Relaxed structures from a DFT study of In on Ga's site at the P core of the 30° Shockley partial in GaP (F-43m)

They can include metastable forms and reference structures, such as a clean host or a free molecule. Learned potentials proposed many of the starting structures, and made any amorphous part.

The defect in the dipole's cell (Ga287InP288), relaxed in r2SCAN:
576
Lattice="20.6184 -18.908 0.9328 19.5518 18.908 -0.8187 0 0 15.4207" pbc="T T T"
P 12.014 9.047 -0.344
Ga 27.591 9.796 -0.272
P 16.534 5.901 -0.175
Ga 25.428 6.653 -0.196
P 18.737 9.034 -0.156
P 25.386 9.004 -0.199
Ga 14.259 9.825 -0.223
P 14.284 12.19 -0.198
P 21.066 2.737 -0.067
Ga 16.602 3.546 -0.111
Ga 23.282 3.522 -0.091
P 23.212 5.877 -0.144
Ga 18.766 6.676 -0.143
Ga 20.964 9.815 -0.15
P 20.961 12.175 -0.116
Ga 16.526 12.97 -0.125
Ga 23.18 12.96 -0.143
P 23.21 15.32 -0.071
Ga 21.178 0.381 0.045
P 16.592 15.331 -0.042
Ga 18.833 16.133 -0.017
P 12.481 -0.417 0.139
Ga 14.636 0.411 0.051
Ga 25.829 -2.746 0.23
Ga 12.517 -2.777 0.276
P 28.169 -6.669 0.388
In 10.316 -6.11 0.44
P 30.427 -3.448 0.388
Ga 30.408 -5.834 0.48
P 10.359 -3.641 0.46
P 7.924 -6.785 0.582
Ga 5.861 -2.785 0.689
Ga 32.694 -2.702 0.826
P 5.904 -0.406 0.824
Ga 3.756 0.426 0.93
P 39.644 -0.407 1.06
Ga 37.44 0.395 1.118
P 32.869 -0.356 1.228
P 4.057 2.775 1.156
Ga 6.324 3.552 1.221
P 6.383 5.912 1.319
Ga 33.166 3.6 1.441
P 33.202 5.949 1.477
Ga 8.638 6.666 1.5
P 9.204 -0.571 1.616
P 10.986 2.706 1.625
P 30.953 2.885 1.609
Ga 28.758 6.728 1.612
P 28.742 9.075 1.633
Ga 10.894 9.862 1.559
Ga 13.214 3.536 1.732
P 13.161 5.897 1.658
P 26.558 5.899 1.724
Ga 15.401 6.68 1.739
P 15.384 9.041 1.718
Ga 24.292 9.808 1.74
P 17.723 2.747 1.84
P 24.405 2.745 1.84
Ga 26.615 3.537 1.777
P 19.881 5.887 1.793
Ga 22.105 6.667 1.785
P 22.072 9.026 1.775
Ga 17.62 9.821 1.77
P 17.632 12.182 1.805
P 24.263 12.167 1.78
Ga 19.862 12.969 1.823
P 28.888 -0.391 1.882
Ga 24.535 0.387 1.937
Ga 19.947 3.529 1.85
P 19.917 15.33 1.903
Ga 22.143 16.131 1.886
P 15.651 -0.398 2.033
P 22.323 -0.404 1.973
Ga 11.305 0.383 1.994
Ga 17.862 0.392 1.991
P 18.012 -16.144 2.121
Ga 20.234 -15.344 2.089
P 20.235 -3.544 2.107
Ga 15.782 -2.757 2.134
Ga 22.459 -2.76 2.11
P 20.297 -12.983 2.164
Ga 15.865 -12.184 2.221
Ga 22.527 -12.196 2.175
P 15.87 -9.827 2.244
P 22.551 -9.834 2.202
Ga 24.786 -9.05 2.246
Ga 18.09 -9.044 2.203
P 18.072 -6.686 2.187
P 24.78 -6.688 2.219
Ga 20.295 -5.902 2.171
P 13.577 -3.559 2.223
P 26.974 -3.535 2.198
Ga 29.206 -2.709 2.239
Ga 30.941 0.627 2.241
Ga 13.646 -5.92 2.282
Ga 27.016 -5.896 2.289
Ga 9.184 -2.857 2.318
P 29.279 -9.862 2.392
Ga 11.431 -9.104 2.393
P 31.533 -6.666 2.443
P 11.475 -6.768 2.523
Ga 6.915 -5.958 2.537
P 6.973 -3.604 2.563
Ga 7.206 0.408 2.631
Ga 33.785 -5.911 2.652
P 33.839 -3.549 2.735
Ga 36.104 -2.778 2.826
P 2.732 -0.408 2.863
Ga 0.535 0.403 2.919
P 36.34 -0.42 3.028
Ga 34.146 0.36 3.125
P 7.494 2.722 3.136
P 34.25 2.75 3.325
Ga 32.104 6.702 3.433
Ga 9.777 3.45 3.478
Ga 29.886 3.693 3.548
P 9.773 5.839 3.46
P 29.859 6.016 3.54
P 12.014 9.045 3.513
Ga 12.012 6.666 3.562
Ga 14.256 9.828 3.634
Ga 27.63 9.834 3.579
P 14.349 2.743 3.702
P 27.727 2.755 3.698
Ga 16.587 3.529 3.748
P 16.526 5.889 3.682
P 23.228 5.89 3.709
Ga 18.759 6.671 3.714
Ga 25.446 6.681 3.656
P 18.736 9.031 3.7
P 25.415 9.039 3.655
Ga 20.964 9.816 3.707
P 14.276 12.195 3.661
P 20.965 12.179 3.743
Ga 16.518 12.97 3.735
Ga 23.185 12.969 3.721
Ga 27.802 0.373 3.827
P 21.075 2.744 3.786
Ga 23.289 3.53 3.762
P 16.575 15.331 3.823
P 23.254 15.335 3.783
Ga 18.813 16.13 3.844
P 19.005 -0.401 3.91
P 25.605 -0.405 3.904
Ga 14.474 0.393 3.93
Ga 21.211 0.388 3.891
P 21.333 -16.138 4.011
Ga 23.57 -15.339 4.024
Ga 19.118 -2.758 4.027
P 12.23 -0.416 4.038
Ga 16.904 -15.35 4.065
P 16.964 -12.985 4.132
P 23.641 -12.978 4.106
Ga 19.185 -12.196 4.1
P 19.202 -9.833 4.127
Ga 21.429 -9.048 4.126
P 21.415 -6.688 4.108
Ga 16.974 -5.907 4.125
Ga 23.646 -5.907 4.132
P 16.906 -3.549 4.058
P 23.589 -3.549 4.06
Ga 12.441 -2.77 4.137
Ga 25.819 -2.755 4.093
Ga 25.882 -12.195 4.17
P 25.916 -9.829 4.187
Ga 14.765 -9.055 4.186
P 14.766 -6.699 4.188
P 28.173 -6.665 4.242
P 30.441 -3.444 4.238
P 12.559 -9.87 4.282
Ga 28.16 -9.043 4.293
Ga 10.258 -5.897 4.349
Ga 30.413 -5.832 4.333
P 10.22 -3.504 4.329
P 8.057 -6.718 4.43
Ga 5.933 -2.786 4.538
P 6.186 -0.418 4.633
Ga 32.732 -2.734 4.668
Ga 31.01 0.622 4.723
Ga 3.94 0.399 4.752
P 39.58 -0.409 4.933
Ga 37.38 0.397 5.002
P 4.089 2.762 5.002
P 33.061 -0.415 5.073
Ga 6.344 3.538 5.062
P 6.393 5.903 5.164
Ga 33.189 3.598 5.279
P 33.215 5.943 5.338
Ga 8.643 6.666 5.349
P 30.99 2.868 5.426
Ga 10.893 9.863 5.413
P 10.941 2.674 5.504
P 13.148 5.876 5.518
Ga 28.755 6.736 5.491
P 28.742 9.08 5.496
Ga 13.192 3.507 5.597
Ga 26.607 3.543 5.613
P 19.885 5.888 5.646
P 26.555 5.905 5.579
Ga 15.391 6.668 5.594
Ga 22.109 6.669 5.637
P 15.38 9.032 5.571
P 22.076 9.027 5.629
Ga 17.617 9.815 5.624
Ga 24.297 9.807 5.594
P 24.284 12.164 5.629
P 29.066 -0.341 5.728
P 17.728 2.747 5.692
P 24.399 2.747 5.696
Ga 19.952 3.53 5.703
P 17.632 12.177 5.657
Ga 19.86 12.968 5.677
P 19.922 15.33 5.748
Ga 22.149 16.136 5.726
P 15.671 -0.405 5.829
P 22.302 -0.405 5.844
Ga 17.876 0.391 5.812
Ga 24.505 0.388 5.818
Ga 20.224 -15.343 5.948
P 17.999 -16.143 5.979
P 20.293 -12.981 6.02
Ga 22.523 -12.189 6.032
Ga 20.3 -5.903 6.033
P 13.577 -3.567 6.043
P 20.234 -3.545 5.969
Ga 15.781 -2.764 5.972
Ga 22.456 -2.761 5.969
Ga 11.174 0.366 6.044
Ga 15.873 -12.184 6.077
P 15.876 -9.828 6.106
P 22.553 -9.828 6.057
Ga 18.095 -9.045 6.062
Ga 24.789 -9.044 6.103
P 18.081 -6.687 6.053
P 24.789 -6.68 6.074
Ga 13.622 -5.926 6.103
Ga 27.027 -5.883 6.143
P 26.997 -3.517 6.051
Ga 29.235 -2.677 6.087
P 29.28 -9.863 6.245
Ga 11.421 -9.083 6.195
P 11.412 -6.733 6.206
P 31.529 -6.665 6.299
Ga 6.946 -5.971 6.383
Ga 9.156 -2.885 6.379
Ga 33.779 -5.909 6.517
P 6.948 -3.623 6.457
P 33.826 -3.546 6.614
Ga 36.088 -2.768 6.694
P 2.765 -0.4 6.652
Ga 0.56 0.404 6.725
Ga 7.081 0.412 6.686
P 36.271 -0.405 6.925
Ga 34.06 0.413 7.048
P 7.46 2.741 7.012
P 9.154 -0.593 7.064
P 34.241 2.776 7.193
Ga 9.755 3.467 7.347
P 9.764 5.849 7.317
Ga 32.092 6.72 7.277
Ga 29.894 3.59 7.383
P 29.875 5.949 7.385
Ga 12.008 6.668 7.417
P 12.013 9.046 7.366
Ga 27.621 9.83 7.436
P 27.71 2.774 7.542
P 16.532 5.896 7.536
Ga 25.44 6.672 7.515
P 25.41 9.03 7.511
Ga 14.258 9.824 7.487
P 14.281 12.189 7.513
Ga 27.88 0.421 7.619
P 14.372 2.742 7.555
P 21.07 2.742 7.644
Ga 16.597 3.54 7.6
Ga 23.287 3.53 7.619
P 23.222 5.888 7.566
Ga 18.764 6.674 7.567
P 18.737 9.033 7.555
Ga 20.965 9.815 7.561
P 20.964 12.175 7.595
Ga 16.522 12.97 7.585
Ga 23.185 12.959 7.568
P 23.21 15.319 7.64
P 25.667 -0.392 7.73
P 16.591 15.33 7.669
Ga 18.831 16.133 7.694
P 18.965 -0.4 7.773
Ga 14.626 0.396 7.762
Ga 21.18 0.384 7.755
P 21.341 -16.138 7.857
Ga 16.906 -15.349 7.928
Ga 23.579 -15.342 7.867
P 16.887 -3.544 7.913
P 23.6 -3.541 7.913
Ga 19.104 -2.757 7.882
Ga 25.83 -2.745 7.94
P 12.471 -0.442 7.851
P 16.967 -12.986 7.99
P 23.644 -12.981 7.953
Ga 19.187 -12.196 7.958
Ga 25.888 -12.206 8.019
P 19.209 -9.835 7.983
P 25.917 -9.837 8.04
Ga 14.752 -9.051 8.039
Ga 21.435 -9.047 7.983
P 14.731 -6.692 8.03
P 21.427 -6.687 7.963
Ga 16.95 -5.904 7.972
Ga 23.655 -5.901 7.987
Ga 12.493 -2.809 7.987
P 12.531 -9.831 8.121
Ga 28.159 -9.047 8.147
P 28.169 -6.669 8.099
P 30.426 -3.449 8.099
Ga 10.315 -6.061 8.159
Ga 30.408 -5.835 8.191
P 10.345 -3.745 8.167
P 8.067 -6.737 8.284
Ga 5.862 -2.789 8.401
Ga 32.694 -2.703 8.537
P 5.907 -0.411 8.535
Ga 3.759 0.425 8.64
P 39.644 -0.407 8.771
Ga 37.44 0.394 8.829
P 32.87 -0.358 8.94
P 4.059 2.774 8.867
Ga 6.328 3.545 8.931
P 6.384 5.907 9.03
Ga 33.168 3.593 9.148
P 33.208 5.939 9.18
Ga 8.638 6.665 9.21
P 9.214 -0.6 9.326
P 10.985 2.698 9.335
P 30.954 2.884 9.319
Ga 28.76 6.728 9.321
P 28.744 9.075 9.342
Ga 10.893 9.861 9.269
Ga 13.213 3.531 9.442
P 13.16 5.893 9.368
P 26.56 5.902 9.434
Ga 15.399 6.677 9.449
P 15.383 9.039 9.427
Ga 24.299 9.811 9.448
P 24.406 2.747 9.55
Ga 26.616 3.539 9.487
P 19.883 5.888 9.503
Ga 22.108 6.67 9.494
P 22.077 9.029 9.484
Ga 17.619 9.82 9.479
P 17.63 12.181 9.513
P 24.29 12.169 9.477
Ga 19.858 12.969 9.529
P 28.888 -0.392 9.593
Ga 24.536 0.388 9.647
P 17.723 2.747 9.55
Ga 19.948 3.53 9.56
P 19.916 15.331 9.613
Ga 22.143 16.131 9.595
P 15.65 -0.4 9.743
P 22.324 -0.403 9.683
Ga 11.305 0.375 9.705
Ga 17.861 0.392 9.701
P 18.013 -16.145 9.832
Ga 20.234 -15.345 9.8
P 20.237 -3.543 9.816
Ga 15.78 -2.759 9.842
Ga 22.46 -2.759 9.819
P 20.298 -12.984 9.875
Ga 15.868 -12.187 9.929
Ga 22.528 -12.197 9.886
P 22.552 -9.834 9.913
Ga 18.094 -9.046 9.911
P 18.082 -6.687 9.89
P 24.781 -6.688 9.931
Ga 20.301 -5.902 9.879
P 13.574 -3.561 9.932
P 26.975 -3.535 9.909
Ga 29.207 -2.709 9.95
P 15.875 -9.831 9.951
Ga 24.787 -9.05 9.956
Ga 13.619 -5.922 9.968
Ga 27.017 -5.896 10
Ga 9.19 -2.888 10.018
Ga 30.941 0.626 9.952
P 29.279 -9.863 10.102
Ga 11.421 -9.081 10.077
P 11.411 -6.73 10.089
P 31.532 -6.667 10.153
Ga 6.954 -5.96 10.226
P 6.974 -3.607 10.275
Ga 7.214 0.393 10.342
Ga 33.784 -5.911 10.363
P 33.839 -3.55 10.446
Ga 36.103 -2.778 10.537
P 2.732 -0.407 10.572
Ga 0.534 0.404 10.629
P 36.339 -0.42 10.739
Ga 34.146 0.36 10.836
P 7.498 2.713 10.846
P 34.25 2.75 11.037
Ga 32.104 6.7 11.125
Ga 9.778 3.449 11.187
P 9.773 5.838 11.169
P 29.859 6.016 11.249
P 12.014 9.045 11.223
Ga 29.886 3.693 11.258
Ga 12.012 6.666 11.271
Ga 14.256 9.828 11.343
Ga 27.632 9.834 11.288
P 14.349 2.743 11.412
P 27.727 2.755 11.407
P 16.526 5.889 11.392
P 23.229 5.89 11.419
Ga 18.759 6.671 11.423
Ga 25.446 6.681 11.367
P 18.737 9.031 11.408
P 25.416 9.04 11.365
Ga 20.964 9.816 11.414
P 14.276 12.195 11.371
P 20.965 12.179 11.444
Ga 16.517 12.971 11.444
Ga 23.185 12.969 11.412
Ga 27.802 0.373 11.536
P 21.075 2.745 11.496
Ga 16.588 3.53 11.458
Ga 23.29 3.531 11.472
P 16.574 15.332 11.533
P 23.255 15.335 11.491
P 19.005 -0.401 11.62
P 25.605 -0.405 11.614
Ga 14.474 0.393 11.641
Ga 21.211 0.388 11.601
Ga 18.812 16.13 11.553
P 21.333 -16.138 11.722
Ga 23.571 -15.339 11.734
Ga 19.118 -2.758 11.735
Ga 16.904 -15.35 11.776
P 16.964 -12.985 11.843
P 23.641 -12.979 11.817
Ga 19.185 -12.196 11.81
P 19.202 -9.833 11.838
Ga 21.429 -9.048 11.837
P 21.415 -6.688 11.819
Ga 16.975 -5.906 11.816
Ga 23.646 -5.907 11.843
P 16.906 -3.548 11.765
P 23.589 -3.548 11.77
Ga 12.441 -2.77 11.847
Ga 25.819 -2.755 11.803
P 12.23 -0.415 11.75
Ga 25.883 -12.196 11.879
P 25.916 -9.83 11.897
Ga 14.767 -9.056 11.889
P 14.768 -6.7 11.865
P 30.441 -3.444 11.949
P 12.561 -9.872 11.957
Ga 28.16 -9.043 12.003
P 28.173 -6.666 11.953
Ga 10.261 -5.901 11.986
Ga 30.413 -5.832 12.044
P 10.222 -3.507 12.037
P 8.061 -6.718 12.14
Ga 5.934 -2.788 12.251
P 6.185 -0.419 12.344
Ga 32.731 -2.734 12.379
Ga 31.01 0.623 12.433
Ga 3.939 0.398 12.461
P 39.58 -0.408 12.643
Ga 37.379 0.398 12.712
P 4.089 2.762 12.712
P 33.06 -0.413 12.784
Ga 6.344 3.538 12.769
P 6.393 5.904 12.872
Ga 33.187 3.605 12.988
P 33.21 5.953 13.043
P 30.989 2.869 13.136
Ga 8.643 6.666 13.058
Ga 10.894 9.864 13.123
P 10.943 2.681 13.214
P 13.15 5.879 13.228
Ga 28.754 6.736 13.2
P 28.742 9.082 13.206
Ga 13.194 3.512 13.307
Ga 26.606 3.541 13.322
P 26.554 5.903 13.289
Ga 15.393 6.67 13.304
Ga 22.106 6.667 13.346
P 15.381 9.034 13.28
P 22.072 9.025 13.338
Ga 17.618 9.816 13.333
Ga 24.291 9.804 13.301
P 24.258 12.162 13.326
P 29.065 -0.341 13.438
P 17.729 2.748 13.402
P 24.398 2.745 13.406
Ga 19.952 3.529 13.413
P 19.883 5.887 13.356
P 17.634 12.178 13.365
Ga 19.864 12.968 13.383
Ga 22.149 16.136 13.435
P 15.673 -0.402 13.539
Ga 17.877 0.393 13.521
Ga 24.504 0.386 13.527
P 19.923 15.33 13.458
P 22.301 -0.406 13.554
P 17.998 -16.142 13.691
Ga 20.223 -15.342 13.658
P 20.292 -12.981 13.731
Ga 22.523 -12.189 13.742
Ga 20.293 -5.903 13.741
P 20.232 -3.545 13.678
Ga 15.784 -2.76 13.68
Ga 22.454 -2.762 13.679
Ga 15.87 -12.181 13.786
P 15.872 -9.825 13.814
P 22.551 -9.828 13.768
Ga 18.092 -9.043 13.771
Ga 24.788 -9.044 13.813
P 11.483 -6.779 13.769
P 18.07 -6.685 13.757
P 24.787 -6.68 13.785
Ga 13.659 -5.924 13.787
P 13.581 -3.565 13.752
P 26.996 -3.517 13.761
Ga 29.235 -2.677 13.798
Ga 11.175 0.375 13.754
Ga 11.435 -9.116 13.878
Ga 27.026 -5.883 13.853
P 29.281 -9.862 13.955
P 31.53 -6.664 14.01
Ga 6.913 -5.97 14.075
Ga 9.153 -2.857 14.081
Ga 33.78 -5.908 14.228
P 6.952 -3.621 14.17
P 33.826 -3.545 14.325
Ga 36.087 -2.766 14.404
P 2.764 -0.4 14.361
Ga 0.56 0.404 14.435
Ga 7.072 0.426 14.395
P 36.27 -0.403 14.636
P 7.456 2.751 14.723
P 9.147 -0.565 14.773
Ga 34.059 0.419 14.759
P 34.238 2.783 14.903
P 9.765 5.852 15.027
Ga 32.09 6.725 14.989
Ga 9.754 3.47 15.057
Ga 29.893 3.592 15.093
P 29.873 5.951 15.096
Ga 12.009 6.67 15.127
Ga 27.88 0.42 15.33
P 14.377 2.753 15.265
P 27.709 2.773 15.253
P 25.666 -0.393 15.441
P 18.964 -0.401 15.483
P 21.341 -16.138 15.567
Ga 16.904 -15.346 15.638
Ga 23.578 -15.341 15.576
P 16.885 -3.543 15.624
P 23.598 -3.542 15.623
Ga 19.102 -2.758 15.592
P 16.963 -12.982 15.701
P 23.644 -12.981 15.663
Ga 19.184 -12.194 15.668
Ga 25.887 -12.205 15.727
P 19.204 -9.832 15.694
Ga 14.75 -9.049 15.75
Ga 21.431 -9.047 15.693
P 14.726 -6.69 15.742
P 21.42 -6.686 15.673
Ga 16.946 -5.903 15.684
Ga 23.65 -5.902 15.697
P 12.528 -9.824 15.832
P 25.917 -9.836 15.75
Ga 28.159 -9.047 15.857
